Computed values

ScHfTaO6 (P42nm), +1.5% uniaxial strain along [100]
functional: DFT-PBEsol
lowest zone-center optical phonon frequency (negative if imaginary): 60.54 cm^-1
mean electronic dielectric constant ε∞: 5.134
mean long-wavelength refractive index: 2.266

LaPdHgGa₂ (I-4m2, #119)
functional: SevenNet-l3i5 (machine-learned potential)
elastic constant C44: 12.18 GPa
Poisson's ratio (Hill): 0.423
vL (polycrystal): 3.308 km s⁻¹
speed of sound (shear waves, polycrystal): 1.207 km s⁻¹
θD from the mean sound velocity: 147.2 K